Computed values

Within r2SCAN, Mn3Co (space group Immm) is found to have an electrons per atom (filled shells, Mn 3d) of 5.6, a band centre from the Fermi level (filled shells, Mn 3d) of -3.30 eV, an electrons per atom (filled shells, Co 3d) of 7.8 and a band centre from the Fermi level (filled shells, Co 3d) of -2.33 eV. Ba3Th2HfAs6 (space group C2/m) was studied in r²SCAN+rVV10, where its electrons per atom (filled shells, Ba 5p) equals 6.0, its band centre from the valence band top (filled shells, Ba 5p) equals -13.07 eV, its electrons per atom (filled shells, Th 6d) equals 2.5, its electrons per atom (filled shells, Th 5f) equals 0.5, its band centre from the valence band top (filled shells, Th 5f) equals -1.07 eV and its electrons per atom (filled shells, Hf 5d) equals 2.6. Within r2SCAN, Y7C2Sb3 (space group Cmmm) is found to have an electrons per atom (filled shells, Y 4d) of 2.1, an electrons per atom (filled shells, C 2p) of 3.3, a band centre from the Fermi level (filled shells, C 2p) of -2.66 eV, an electrons per atom (filled shells, Sb 5s) of 1.5, a band centre from the Fermi level (filled shells, Sb 5s) of -9.98 eV and an electrons per atom (filled shells, Sb 5p) of 3.8. SrCaAuGa (space group Amm2) was studied in r2SCAN, where its electrons per atom (filled shells, Au 5d) equals 9.8, its band centre from the Fermi level (filled shells, Au 5d) equals -4.88 eV, its electrons per atom (filled shells, Ga 4s) equals 1.7, its band centre from the Fermi level (filled shells, Ga 4s) equals -6.03 eV, its electrons per atom (filled shells, Ga 4p) equals 3.0 and its band centre from the Fermi level (filled shells, Ga 4p) equals -1.73 eV. Au4SnSb2 (space group C2/c) was studied in r2SCAN, where its electrons per atom (filled shells, Sb 5s) equals 1.8, its band centre from the Fermi level (filled shells, Sb 5s) equals -9.40 eV, its electrons per atom (filled shells, Sb 5p) equals 3.3 and its band centre from the Fermi level (filled shells, Sb 5p) equals -3.61 eV. Within r²SCAN+rVV10, Sr2MgBr6 (space group P21/c) is found to have an electrons per atom (filled shells, Br 4p) of 5.8 and a band centre from the valence band top (filled shells, Br 4p) of -1.38 eV. MgIn5 (space group P-6m2) was studied in r2SCAN, where its electrons per atom (filled shells, In 5s) equals 1.4, its band centre from the Fermi level (filled shells, In 5s) equals -4.55 eV, its electrons per atom (filled shells, In 5p) equals 1.8 and its band centre from the Fermi level (filled shells, In 5p) equals -3.48 eV. Within r2SCAN, NiRhPtZn (space group F-43m) is found to have an electrons per atom (filled shells, Zn 3d) of 10 and a band centre from the Fermi level (filled shells, Zn 3d) of -7.25 eV. Within r2SCAN, Ba2Sr3Ca3 (space group R32) is found to have an electrons per atom (filled shells, Ba 5p) of 6.0 and a band centre from the Fermi level (filled shells, Ba 5p) of -14.70 eV. Within r²SCAN+rVV10, YBi4S7 (space group Cm) is found to have an electrons per atom (filled shells, Y 4d) of 1.7, an electrons per atom (filled shells, Bi 6s) of 2.0, a band centre from the Fermi level (filled shells, Bi 6s) of -11.60 eV, an electrons per atom (filled shells, Bi 6p) of 2.2, an electrons per atom (filled shells, S 3p) of 4.7 and a band centre from the Fermi level (filled shells, S 3p) of -3.97 eV. Ba2FeSbS5 (space group Pnma) was studied in r²SCAN+rVV10, where its electrons per atom (filled shells, Ba 5p) equals 6.0, its band centre from the valence band top (filled shells, Ba 5p) equals -12.30 eV, its electrons per atom (filled shells, Fe 3d) equals 6.2, its band centre from the valence band top (filled shells, Fe 3d) equals -3.72 eV, its electrons per atom (filled shells, Sb 5s) equals 1.8 and its band centre from the valence band top (filled shells, Sb 5s) equals -8.18 eV. KBaB5O9 (space group P21/c) was studied in r2SCAN, where its electrons per atom (filled shells, O 2p) equals 5.0 and its band centre from the valence band top (filled shells, O 2p) equals -3.00 eV.